First-principles data

Within r2SCAN, Hf3Zn3C (Fd-3m) is found to have a compression modulus of 145 GPa. YGeSi (Cmcm) was studied in r2SCAN, where its total magnetic moment per atom equals 0.0 μ_B/atom.